DFT results

## acetic acid adsorbed on α-cristobalite SiO2(101) with 4.9 single silanols per nm², coverage 0.61 per nm², intact
r2SCAN+rVV10 results
remark: this method missed its lab check
binding energy to the surface (negative if bound): -0.91 eV

## tBuNH2 adsorbed on fluorinated α-Al2O3(0001), with 15.3 bridging F per nm², coverage 0.73 per nm², intact
ωB97M-V//r2SCAN+rVV10 results
remark: not checked against measurements
binding energy to the surface (negative if bound): -0.41 eV

## Pt(MeCp)Me3 adsorbed on Si(110), with one H on each top Si atom, coverage 0.80 per nm², intact
ωB97M-V//r2SCAN+rVV10 results
remark: not checked against measurements
binding energy to the surface (negative if bound): -0.59 eV